Crystal & Space group & System & Method & Calculated bandgap [eV] \\
\hline
As$_3$Ga$_3$InSb & Pm & on the lattice of InGa3P3Sb & DFT-HSE06 & 0.55 \\
Cd$_4$SSe$_2$Te & P$\bar{4}$m2 & - & DFT-HSE06 & 1.40 \\
BaCd$_2$Ge$_2$ & I4/mmm & - & BEEF-vdW & 0.00 \\
Ti3C2 & R-3m & - & DFT-HSE06 & 0.00 \\
IrRu & Pmma & - & DFT-HSE06 & 0.00 \\
Ge$_3$SiTi$_2$ & C2 & - & DFT-r2SCAN & 0.00 \\
CaAuSb & P63mc & -1.2% uniaxial strain along [1-100] & DFT-r2SCAN & 0.00 \\
Ga4BSb5 & Imm2 & - & vdW-DF-cx & 0.00 \\
C$_2$MoZr & P6$_3$/mmc & - & DFT-HSE06 & 0.00 \\
C$_4$V$_4$W & I4/m & - & revTPSS & 0.00 \\
CoCuZnZr & F$\bar{4}$3m & - & rSCAN & 0.00 \\
HfGeO4 & Cmmm & +1% biaxial strain in the (001) plane & evGW0@r2SCAN & 3.85 \\